Simulation summary

We ran r²SCAN on BaIr3O6 in Cmcm (remark: the magnetic order is undecided) and found that its magnetic moment is 0.00 μB/atom.
We ran r²SCAN on CdGa2GeAs4 in I-42m and found that its magnetic moment is 0.00 μB/atom.
We ran r²SCAN on triclinic In3 Lu1 O6 in P1 and found that its magnetic moment is 0.00 μB/atom.
When tetragonal B8 Cu16 Ga6 Mg1 S32 Zr1 in P-4 is calculated with r2SCANh, the magnetic moment is 0.00 μB/atom.
When rhombohedral Cu1 Lu1 O2 in R-3m is calculated with r²SCAN, the magnetic moment is 0.00 μB/atom.
When triclinic Al3 Ga1 Lu2 O12 Sc2 in P-1 is calculated with HSE, the magnetic moment is 0.00 μB/atom.
When rhombohedral B1 P1 S3 in R-3 is calculated with r2SCAN+rVV10, the magnetic moment is 0.00 μB/atom.
We ran r²SCAN on orthorhombic Fe1 N2 Ti1 in Pnma and found that its magnetic moment is 0.00 μB/atom.
We ran HSE on rhombohedral Ba1 Hf1 P2 in R-3m and found that its magnetic moment is 0.00 μB/atom.
When Th3As in Pbcm is calculated with r²SCAN, the magnetic moment is 0.00 μB/atom.
When cubic Ag7 Cr1 O12 in F-43m is calculated with r²SCAN, the magnetic moment is 0.00 μB/atom.
We ran r²SCAN on cubic hafnium(IV) nitride in I-43d and found that its magnetic moment is 0.00 μB/atom.
When orthorhombic As1 Pd38 Zn6 in Amm2 is calculated with r²SCAN (remark: the magnetic order is undecided), the magnetic moment is 0.13 μB/atom.
When rhombohedral O8 Pa3 Tl1 in R-3m is calculated with r2SCAN+rVV10, the magnetic moment is 0.00 μB/atom.
We ran r2SCAN+rVV10 on Na2Cu17 in P4/nmm and found that its magnetic moment is 0.00 μB/atom.
We ran r²SCAN on CsBeSi3P5 in C2/c and found that its magnetic moment is 0.00 μB/atom.